Simulation summary

crystal, symmetry, theory, result
VCr3Ir4, I4/mmm, r²SCAN, mean Bader charge on vanadium atoms 1.30 e; mean Bader charge on chromium atoms 0.95 e; mean Bader charge on iridium atoms -1.04 e
cubic ThTaN3, -, r²SCAN, mean Bader charge on thorium atoms 2.51 e; mean Bader charge on tantalum atoms 2.71 e; mean Bader charge on nitrogen atoms -1.74 e
PdIn2, I4/mcm, r²SCAN, mean Bader charge on palladium atoms -0.72 e; mean Bader charge on indium atoms 0.36 e
Nd5CuBi3, P63/mcm, r2SCAN+rVV10, mean Bader charge on neodymium atoms 1.18 e; mean Bader charge on copper atoms -1.10 e; mean Bader charge on bismuth atoms -1.61 e
C9H9N3O4, P-1, r2SCAN+rVV10, mean Bader charge on carbon atoms 0.72 e; mean Bader charge on hydrogen atoms 0.11 e; mean Bader charge on oxygen atoms -1.19 e; mean Bader charge on nitrogen atoms -0.90 e
Y5SeS4, C2/m, r²SCAN, mean Bader charge on yttrium atoms 1.72 e; mean Bader charge on selenium atoms -1.58 e; mean Bader charge on sulfur atoms -1.75 e
Na2BiAcF8, Pmmm, r²SCAN, mean Bader charge on sodium atoms 0.92 e; mean Bader charge on bismuth atoms 2.27 e; mean Bader charge on actinium atoms 2.47 e; mean Bader charge on fluorine atoms -0.82 e
C16H6N4O4, P21, r2SCAN+rVV10, mean Bader charge on carbon atoms 0.17 e; mean Bader charge on hydrogen atoms 0.15 e; mean Bader charge on oxygen atoms -0.47 e; mean Bader charge on nitrogen atoms -0.41 e